Simulation summary

crystal & symmetry & case & method & remark & result \\
\hline
trigonal Fe$_{3}$Co$_{2}$Pt & P$\bar{3}$m1 & - & HSE06 & doubtful: it includes the strain energy of another functional's geometry & formation energy -0.38 eV per atom \\
monoclinic TaNbCSe$_{2}$ & Cm & - & r2SCAN+D3(BJ) & - & mean distance from Nb to its 3 nearest neighbours 2.249 Å; mean distance from Ta to its 3 nearest neighbours 2.228 Å \\
AgZnGa & - & (11-20) film, thickness ≈ 9 Å & PBEsol & - & lattice constant a 5.060 Å; lattice constant b 6.459 Å; mean distance to the nearest neighbour 2.625 Å; height between the outermost atoms 7.362 Å \\
orthorhombic AgSbSe & Pnma & - & r2SCAN & - & volume 29.5 Å³ per atom \\
tetragonal BeCu$_{2}$SiTe$_{4}$ & I$\bar{4}$2m & - & PBEsol & - & bulk modulus 62 GPa \\
LiAs & P21/c & (001) surface, 9.4 Å film & PBEsol & - & ionization potential 3.94 eV \\
TiW2Re4 & I4mm & - & PBEsol & - & volume 15.0 Å³ per atom \\
double perovskite Ca$_{2}$CoTeO$_{6}$ & - & In$_{Ca}$ center, 1 out of 8 & PBEsol+DMFT & - & largest lasting moment of a d shell in the paramagnet 2.868 μB; largest instantaneous moment of a d shell 2.895 μB \\
Rb2GeBr2I2 & I4/mmm & (001) surface, 9.1 Å film & r2SCAN & - & electron affinity 3.47 eV \\
(100)-oriented α-Sr$_{2}$VO$_{4}$ surface & I4/mmm & 3.8 Å thick film & vdW-DF & - & density of states within about 0.2 eV of the Fermi level 0.402 states/eV per atom; spin polarisation near the Fermi level 99.99 %; largest spin moment on one atom 0.900 μB \\
(001)-oriented orthorhombic Lu$_{2}$TiO$_{5}$ surface & Cmcm & 15.4 Å thick film & HSE06 & - & calculated band gap 4.30 eV \\
orthorhombic MnRe$_{5}$Cd$_{2}$Ge$_{4}$ & Cmmm & - & r2SCAN+rVV10 & not the ground state & volume 17.7 Å³ per atom \\